DFT results

* low-density amorphous structure of InGaZnO4 at 5.53 grams per cubic centimetre, O atom (bonded to 3 In and 1 Zn; 2.64 Å from the defect) at an O vacancy (charge 0; the missing O was bonded to 1 In, 1 Ga and 1 Zn; nearest metals Ga at 1.5 Å, Zn at 1.7 Å, In at 2.1 Å, Ga at 2.8 Å and Ga at 3.3 Å): DFT-r2SCAN (remark: not checked against measurements; a learned potential made the glass; with the core hole its sign may differ) ΔEB(O 1s, initial state) with respect to the pristine-film O average 0.30 eV, ΔEB(O 1s, initial state) with respect to the same site in the defect-free cell 0.26 eV